{"formula": "triclinic BaAg2SnTe3S", "sg": "P1, no. 1", "xc": "r²SCAN+rVV10", "minimum Sn–S interatomic distance [angstrom]": 2.42, "minimum Ag–S interatomic distance [angstrom]": 2.51, "minimum Ag–Te interatomic distance [angstrom]": 2.74, "minimum Sn–Te interatomic distance [angstrom]": 2.75, "minimum Ba–S interatomic distance [angstrom]": 3.28}
{"formula": "cubic Y2CuAl", "sg": "Fm-3m, no. 225", "xc": "r²SCAN", "minimum Y–Al interatomic distance [angstrom]": 3.09, "minimum Y–Cu interatomic distance [angstrom]": 3.09}
{"formula": "Ba2PoF2", "sg": "I4/mmm", "xc": "r²SCAN+rVV10", "minimum Ba–F interatomic distance [angstrom]": 2.64, "minimum Ba–Po interatomic distance [angstrom]": 3.73}
{"formula": "monoclinic Pb2Mg(BO3)2", "sg": "C2/m, no. 12", "xc": "r²SCAN", "minimum B–O interatomic distance [angstrom]": 1.38, "minimum Mg–O interatomic distance [angstrom]": 2.06, "minimum Pb–O interatomic distance [angstrom]": 2.61}
{"formula": "Y8Cu2S", "sg": "C2/m", "xc": "r²SCAN", "minimum Y–S interatomic distance [angstrom]": 2.71, "minimum Y–Cu interatomic distance [angstrom]": 2.85}
{"formula": "monoclinic Ag5TeSe6", "sg": "C2/m, no. 12", "xc": "r²SCAN", "minimum Ag–Se interatomic distance [angstrom]": 2.64, "minimum Te–Se interatomic distance [angstrom]": 2.80}
{"formula": "LiScHfO4", "sg": "Imma", "xc": "r²SCAN", "minimum Hf–O interatomic distance [angstrom]": 2.07, "minimum Sc–O interatomic distance [angstrom]": 2.11, "minimum Li–O interatomic distance [angstrom]": 2.12}
{"formula": "cubic Pd3Cu", "sg": "Pm-3m, no. 221", "xc": "r²SCAN", "minimum Pd–Cu interatomic distance [angstrom]": 2.71, "NN Pd–Pd separation [angstrom]": 2.71}
{"formula": "triclinic Cs3LuAs2S8", "sg": "P-1, no. 2", "xc": "r²SCAN+rVV10", "minimum As–S interatomic distance [angstrom]": 2.12, "minimum Lu–S interatomic distance [angstrom]": 2.71, "minimum Cs–S interatomic distance [angstrom]": 3.34}
{"formula": "monoclinic GdAlCl6", "sg": "C2, no. 5", "xc": "r²SCAN+rVV10", "minimum Al–Cl interatomic distance [angstrom]": 2.32, "minimum Gd–Cl interatomic distance [angstrom]": 2.67}
{"formula": "orthorhombic Mg2NbIr3", "sg": "Cmmm, no. 65", "xc": "r²SCAN", "minimum Nb–Ir interatomic distance [angstrom]": 2.64, "minimum Mg–Ir interatomic distance [angstrom]": 2.70}
{"formula": "monoclinic C10H21NO7", "sg": "P2_1, no. 4", "xc": "r²SCAN+rVV10", "minimum H–O interatomic distance [angstrom]": 0.98, "minimum H–N interatomic distance [angstrom]": 1.01, "minimum C–H interatomic distance [angstrom]": 1.09, "minimum C–O interatomic distance [angstrom]": 1.24}